Calculations on the (130) surface of Hf2Ni4Cu3 (C2/m) (no spin) with DFT-r2SCAN yield an electron work function of 4.31 eV.
Calculations on the (011̄8) facet of Mo₂VTi₂ (R3̄m) with DFT-r2SCAN yield an electron work function of 4.12 eV.
Calculations on the (121) facet of Ga₄Ag₄Hf₃ (Immm) with DFT-r2SCAN yield an electron work function of 4.43 eV.
With r²SCAN+rVV10, we obtain for the (130) facet of CuTi₃O (Cmcm) an electron work function of 3.92 eV.
Calculations on the (031) surface of CaAu2 (Imma) with DFT-r2SCAN yield an electron work function of 3.20 eV.
With DFT-r2SCAN, we obtain for the (11-20) surface of CoNiSi4 (R-3m) (no spin) an electron work function of 5.03 eV.
With DFT-r2SCAN, we obtain for the (102) surface of Zr2Be3Si (Fmmm) an electron work function of 4.25 eV.
With DFT-r2SCAN, we obtain for the (110) facet of TaZr₅Si₄ (P4/m) an electron work function of 4.00 eV.
With r²SCAN+rVV10, we obtain for the (101) facet of Fe₇Ca₂O₁₁ (C2/m) an electron work function of 4.63 eV.
With DFT-r2SCAN, we obtain for the (100) facet of CuIrHf (Cmcm) an electron work function of 4.25 eV.
With DFT-r2SCAN, we obtain for the (110) facet of L21 InAg₂La an electron work function of 3.38 eV.
Calculations on the (331) facet of C15 Al₂La with r²SCAN+rVV10 yield an electron work function of 3.16 eV.